DFT results

BiAlAu2 (R-3m) / DFT-r2SCAN / ε″ (interband, 0.5 eV): 29 / ε″ (interband, 0.75 eV): 45 / ε″ (interband, 1 eV): 51 / ε″ (interband, 1.25 eV): 41 / ε″ (interband, 1.5 eV): 31 / ε″ (interband, 2 eV): 23
Zn3Mg3Ca (P63/m) / DFT-r2SCAN / ε″ (interband, 0.5 eV): 109 / ε″ (interband, 0.75 eV): 80 / ε″ (interband, 1 eV): 58 / ε″ (interband, 1.25 eV): 45 / ε″ (interband, 1.5 eV): 36 / ε″ (interband, 2 eV): 20
AuCa2SrBa (P4/mmm) / DFT-r2SCAN / ε″ (interband, 3 eV): 4.0 / ε″ (interband, 5 eV): 2.5
Sc3Sb2Se (Immm) / DFT-r2SCAN / ε″ (interband, 0.5 eV): 6.9 / ε″ (interband, 0.75 eV): 4.9 / ε″ (interband, 1 eV): 6.7 / ε″ (interband, 1.25 eV): 8.2 / ε″ (interband, 1.5 eV): 9.3 / ε″ (interband, 2 eV): 11
Sn4PdCo (R-3m) / DFT-r2SCAN / ε″ (interband, 0.5 eV): 35 / ε″ (interband, 0.75 eV): 24 / ε″ (interband, 1 eV): 25 / ε″ (interband, 1.25 eV): 23 / ε″ (interband, 1.5 eV): 22 / ε″ (interband, 2 eV): 22
Mg2Pd3Ga (Cmmm) / DFT-r2SCAN / ε″ (interband, 3 eV): 5.8 / ε″ (interband, 5 eV): 5.7
YNi2Sb (P63/mmc) / DFT-r2SCAN / ε″ (interband, 0.5 eV): 43 / ε″ (interband, 0.75 eV): 32 / ε″ (interband, 1 eV): 30 / ε″ (interband, 1.25 eV): 19 / ε″ (interband, 1.5 eV): 12 / ε″ (interband, 2 eV): 10
Mo3W2Nb2 (C2/m) / DFT-r2SCAN / ε″ (interband, 3 eV): 21 / ε″ (interband, 5 eV): 24